{"formula": "isolated Rh adatom on Rh(111) with in-surface W at a concentration of 1/4 ML", "xc": "GGA-PBEsol", "remark": "the same calculation in r2SCAN+rVV10 missed its lab check on metal adatoms; the added element's arrangement is assumed", "adsorption energy referenced to the isolated gas-phase atom (negative if bound) [eV]": -5.931}
{"formula": "isolated Cu adatom on Mo(110) with 25% Ag in the top layer", "xc": "GGA-PBEsol", "remark": "the same calculation in r2SCAN+rVV10 missed its lab check on metal adatoms; the added element's arrangement is assumed", "adsorption energy referenced to the isolated gas-phase atom (negative if bound) [eV]": -3.784}
{"formula": "individual Si atom on the (110) surface of W", "xc": "r2SCAN+rVV10", "remark": "not checked against measurements", "adsorption energy referenced to the isolated gas-phase atom (negative if bound) [eV]": -6.042}
{"formula": "single antimony adatom on the clean tantalum-terminated (0001) surface of θ-TaN", "xc": "rev-vdW-DF2", "remark": "not checked against measurements", "adsorption energy referenced to the isolated gas-phase atom (negative if bound) [eV]": -5.068}
{"formula": "individual Ir atom on the (100) surface of Ta", "xc": "GGA-PBEsol", "remark": "the same calculation in r2SCAN+rVV10 missed its lab check on metal adatoms", "adsorption energy referenced to the isolated gas-phase atom (negative if bound) [eV]": -9.744}
{"formula": "individual Ni atom on the (111) surface of Ag", "xc": "RPBE", "remark": "the same calculation in r2SCAN+rVV10 missed its lab check on metal adatoms", "adsorption energy referenced to the isolated gas-phase atom (negative if bound) [eV]": -2.048}
{"formula": "one adsorbed Ag atom on the bare (101̄0) surface of GaN", "xc": "rev-vdW-DF2", "remark": "the same calculation in r2SCAN+rVV10 missed its lab check on metal adatoms", "adsorption energy referenced to the isolated gas-phase atom (negative if bound) [eV]": -1.459}
{"formula": "cobalt adatom on graphene", "xc": "rev-vdW-DF2", "remark": "the same calculation in r2SCAN+rVV10 missed its lab check on metal adatoms; functionals disagree on its spin", "adsorption energy referenced to the isolated gas-phase atom (negative if bound) [eV]": -1.155}
{"formula": "individual Ir adatom on the (2×1) reconstruction of Si(100) with all dimer atoms singly Cl-terminated", "xc": "HSE06+D3(BJ)//r2SCAN+rVV10", "remark": "the same calculation in r2SCAN+rVV10 missed its lab check on metal adatoms; the adatom is metastable, as it's lower once it enters or rearranges the surface; it lies within the top layers, so is no ordinary adatom", "adsorption energy referenced to the isolated gas-phase atom (negative if bound) [eV]": -5.487}
{"formula": "one adsorbed Rh atom on the bare (100) surface of TiN", "xc": "rev-vdW-DF2", "remark": "the same calculation in r2SCAN+rVV10 missed its lab check on metal adatoms; the program warned about an electronic state", "adsorption energy referenced to the isolated gas-phase atom (negative if bound) [eV]": -4.222}
{"formula": "isolated Mo adatom on Ru(0001) with 25% Bi in the top layer", "xc": "GGA-PBEsol", "remark": "the same calculation in r2SCAN+rVV10 missed its lab check on metal adatoms; the adatom is metastable, as it's lower once it enters or rearranges the surface; the clean slab's structure differs between functionals; the added element's arrangement is assumed", "adsorption energy referenced to the isolated gas-phase atom (negative if bound) [eV]": -5.559}
{"formula": "individual Cu adatom on Cu(111) with a 25% monolayer coverage of O", "xc": "r2SCAN+rVV10", "remark": "this method missed its lab check on metal adatoms; the added element's arrangement is assumed", "adsorption energy referenced to the isolated gas-phase atom (negative if bound) [eV]": -3.684}
{"formula": "isolated W adatom on a pseudomorphic Ag monolayer on Pt(111)", "xc": "r2SCAN+rVV10", "remark": "this method missed its lab check on metal adatoms; the slab's magnetism may be an artefact; the added element's arrangement is assumed", "adsorption energy referenced to the isolated gas-phase atom (negative if bound) [eV]": -2.585}
{"formula": "single molybdenum adatom on cobalt (0001) subjected to 3% in-plane biaxial compression", "xc": "RPBE", "remark": "the same calculation in r2SCAN+rVV10 missed its lab check on metal adatoms", "adsorption energy referenced to the isolated gas-phase atom (negative if bound) [eV]": -3.305}
{"formula": "adsorbed H monomer on the clean (0001) surface of beta-Si₃N₄", "xc": "rev-vdW-DF2", "remark": "not checked against measurements; the surface is metastable, as it has a lower form", "adsorption energy referenced to the isolated gas-phase atom (negative if bound) [eV]": -3.332}
{"formula": "single Co adatom on 4H-SiC(0001), with one H on each top Si atom", "xc": "rev-vdW-DF2", "remark": "the same calculation in r2SCAN+rVV10 missed its lab check on metal adatoms", "adsorption energy referenced to the isolated gas-phase atom (negative if bound) [eV]": -2.660}
{"formula": "Nb adatom on Nb(110)", "xc": "RPBE", "remark": "the same calculation in r2SCAN+rVV10 missed its lab check on metal adatoms; functionals disagree on its spin", "adsorption energy referenced to the isolated gas-phase atom (negative if bound) [eV]": -5.054}
{"formula": "a single Ta adatom on Al(111)", "xc": "RPBE", "remark": "the same calculation in r2SCAN+rVV10 missed its lab check on metal adatoms", "adsorption energy referenced to the isolated gas-phase atom (negative if bound) [eV]": -4.019}
{"formula": "one Ir ad-atom on Ir(111) covered by 1.0 ML of pseudomorphic Pt", "xc": "RPBE", "remark": "the same calculation in r2SCAN+rVV10 missed its lab check on metal adatoms; functionals disagree on its spin; the added element's arrangement is assumed", "adsorption energy referenced to the isolated gas-phase atom (negative if bound) [eV]": -3.642}
{"formula": "single Ir adatom on bare W-terminated WC(0001)", "xc": "r2SCAN+rVV10", "remark": "this method missed its lab check on metal adatoms", "adsorption energy referenced to the isolated gas-phase atom (negative if bound) [eV]": -7.338}
{"formula": "a single Pd adatom on Pd(111)", "xc": "GGA-PBEsol", "remark": "the same calculation in r2SCAN+rVV10 missed its lab check on metal adatoms", "adsorption energy referenced to the isolated gas-phase atom (negative if bound) [eV]": -3.278}
{"formula": "a single Ir adatom on Ti(0001) under 1.5% of biaxial compression", "xc": "RPBE", "remark": "the same calculation in r2SCAN+rVV10 missed its lab check on metal adatoms", "adsorption energy referenced to the isolated gas-phase atom (negative if bound) [eV]": -7.674}
{"formula": "a single Si adatom on Ni(111)", "xc": "r2SCAN+rVV10", "remark": "not checked against measurements", "adsorption energy referenced to the isolated gas-phase atom (negative if bound) [eV]": -5.342}